r2SCAN run on wurtzite ZnSe (P63mc) finished: electronic dielectric permittivity εel (r2SCAN meta-GGA) = 6.29; vs measured: ZnSe (cubic, F-43m): electronic permittivity 5.9
a device simulation on DFT inputs run on Zn₂MgO₃ (Imm2), thickness: 300, lifetime: 1 finished: photoresponsivity at 222 nm = 156 mA/W, common logarithm of the sunlight-induced current per unit area in nA cm⁻² = -6, EQE(λ = 222 nm) = 87 %, 50% cut-off wavelength on the long-wavelength side of the response = 254 nm
FDTD run on perovskite VSrO₃, wavelength: 1064, diameter: 100, height: 30 finished: normalised absorption cross-section σ_abs/σ_geo at 1064 nm = 2.72, resonance wavelength of the disk = 1144 nm, on-resonance absorption efficiency factor of the disc = 5.95
the equilibrium of free and self-trapped holes run on β-Ga₂O₃ (C2/m), density: 18, kelvin: 300, masses: electron 0.26 hole 7.56 finished: EF − EV at 300 K = 0.17 eV, proportion of dopant charge neutralised by intrinsic point defects = 23 %